Simulation summary

formula  symmetry  system  method  result
ZrB2  P6/mmm  Ge migration by the interstitial mechanism  DFT-r2SCAN  m_Ge, lowest-energy state 0 μ_B; relaxation volume in the lowest-energy state 23.8 Å^3; shortest Ge–B interatomic distance in the most stable configuration 2.05 Å; shortest Ge–Zr interatomic distance in the most stable configuration 2.63 Å
Ta$_{2}$AlC  No. 194  Ge$_\text{C}$ center  DFT-r2SCAN  μ(Ge) 0 μ_B; relaxation volume 15.9 Å^3; nearest Ge–Ta separation 2.37 Å